{"compound": "calcite-type vanadium borate", "method": "DFT-PBEsol", "density of states within about 0.2 eV of the Fermi energy [states/eV per atom]": 0.420, "near-E_F spin polarization [%]": 100}
{"compound": "N7Nb5TaTi", "space_group": "I4mm, no. 107", "system": "under an applied pressure of 4 GPa", "method": "DFT-PBE", "length of lattice vector a [angstrom]": 3.079, "lattice parameter c [angstrom]": 31.02, "ρ_calc [g/cc]": 8.935, "mean distance to the closest neighbouring atom [angstrom]": 2.159, "distance from titanium to the closest atom in its first coordination shell [angstrom]": 2.056, "distance from Ti to its farthest first-shell neighbor [angstrom]": 2.177}
{"compound": "wurtzite manganese monoxide", "system": "non-spin-polarized", "lab value": "MnO (Fm-3m): density = 5.39 g/cm³ (single crystal, 298 K)", "method": "DFT-PBEsol", "ρ_calc [g/cc]": 6.742, "mean distance to the closest neighbouring atom [angstrom]": 1.875}
{"compound": "LaYO3", "space_group": "P3m1", "system": "+1.2% uniaxial strain along [1-100]", "method": "DFT (LDA)", "average volume per atom [Å^3/atom]": 14}
{"compound": "CGePb2", "space_group": "Cm, no. 8", "method": "revTPSS", "density of states within about 0.2 eV of the Fermi energy [states/eV per atom]": 0.166}
{"compound": "LuO3Y", "space_group": "P3m1, no. 156", "method": "MACE-MPA-0 (machine-learned potential)", "G_Hill [GPa]": 49.01, "modulus of elasticity (Hill average) [GPa]": 133.0, "elastic modulus C11 [GPa]": 263.8, "elastic modulus C12 [GPa]": 148.3, "elastic modulus C13 [GPa]": 104.1, "elastic modulus C33 [GPa]": 191.9}
{"compound": "ordered Mg0.5Cd0.25Hg0.25Te", "space_group": "Cm, no. 8", "system": "+1.5% biaxial (001) strain at constant perpendicular cell length", "method": "RPBE", "calculated energy gap [eV]": 0.9}
{"compound": "GeO4Ti", "space_group": "Cmmm, no. 65", "method": "MS2", "calculated direct band gap [eV]": 1.580}
{"compound": "Ni2CuIn", "space_group": "F-43m", "method": "DFT-r2SCAN", "density of states within about 0.2 eV of the Fermi energy [states/eV per atom]": 0.570, "mean Fermi velocity ⟨v_F⟩ [10⁵ m/s]": 5.900}
{"compound": "AlGa2O6Sc", "space_group": "R3, no. 146", "system": "biaxially strained by -2.25% in the (0001) plane", "method": "DFT (LDA)", "average volume per atom [Å^3/atom]": 9}
{"compound": "tetragonal PbTiO3", "space_group": "P4mm", "system": "+0.8% biaxial strain in the (110) plane", "method": "PBE+U", "remark": "doubtful", "electron effective mass [m_e]": 1.08}
{"compound": "AuCrO4Sr2", "space_group": "P4/mmm, no. 123", "method": "DFT-r2SCAN", "remark": "not the ground state; doubtful", "density of states within about 0.2 eV of the Fermi energy [states/eV per atom]": 0.090, "near-E_F spin polarization [%]": 48.09}